Simulation summary

Task: estimate the r2SCAN+rVV10//rev-vdW-DF2 result for the reaction H$_{2}$* + I* → HI* + H* on Si-terminated HfSi(210) (axes b < c < a) (remark: the same calculation in rev-vdW-DF2 missed its lab check).
Answer: activation barrier from the separately adsorbed reactants 1.52 eV

Q: What does r2SCAN on PBEsol geometries give for Au on Zr's site at the prismatic ⟨a⟩ edge dislocation in Zr (P63/mmc) (Burgers vector 1/3⟨11-20⟩, line along [0001], glide plane (1-100), one defect per 10.2 Å of line) (remark: this method missed its lab check in other metals)?
A: The binding energy to the dislocation (positive if they attract) is 0.90 eV.